{"compound": "Si dangling bond with two Si and one O back-bonds near the SiO2/Si(001) interface (model 3)", "system": "0.7 Å into the Si from interface 2, total charge +1, reaction: Si-H + H in a bond of the channel → bare Si + H2", "method": "HISS", "remark": "one path at one site in one model; the H2 is bound to the site; the same calculation in HSE06 missed its lab check", "initial-state energy EIS referenced to an isolated neutral DB, H2(g) and a hole at the silicon valence band edge [eV]": -0.72, "energy of the activated complex (ref. neutral DB alone, H2(g) and one hole at the Si VB edge) [eV]": 0.63, "final-state energy EFS measured from the separated neutral dangling bond, gas-phase H2 and hole at the top of the Si valence band [eV]": -0.26}